Calculated properties

Au3Cu2Ag (C2/m) by DFT (r2SCAN) => electronic density of states near the Fermi level (within about 0.4 eV) 0.265 states/eV per atom, arithmetic mean of the Voigt and Reuss shear moduli 27.90 GPa, Young's modulus (Voigt–Reuss–Hill average) 78.61 GPa, maximum zone-centre phonon frequency ω_max of the modelled cell 184.4 cm⁻¹, Poisson's ratio ν_H in the Hill approximation 0.409, v_L (polycrystal) 3.508 km s⁻¹
FeBe3 (#123), uniaxial strain ε = +1.6% along [110] by DFT (r2SCAN) (remark: not the ground state) => electronic density of states near the Fermi level (within about 0.4 eV) 0.336 states/eV per atom, maximum zone-centre phonon frequency ω_max of the modelled cell 613.9 cm⁻¹, largest atomic spin magnetic moment 1.722 μ_B, strain energy 1.572 meV atom⁻¹, longitudinal stress in uniaxial tension (+) or compression (−) 3.658 GPa
HfV3S3Se5 (#6) by PBEsol+SOC => electronic density of states near the Fermi level (within about 0.4 eV) 0.603 states/eV per atom, largest atomic spin magnetic moment 1.105 μ_B, magnitude of the largest atomic orbital magnetic moment 0.020 μ_B
Sr2Pd2Mn2Si3Ge (#5) by DFT-PBEsol => electronic density of states near the Fermi level (within about 0.4 eV) 0.634 states/eV per atom, near-E_F spin polarization 1.00 %, arithmetic mean of the Voigt and Reuss shear moduli 49.29 GPa, Young's modulus (Voigt–Reuss–Hill average) 123.4 GPa, maximum zone-centre phonon frequency ω_max of the modelled cell 327.6 cm⁻¹, largest atomic spin magnetic moment 2.849 μ_B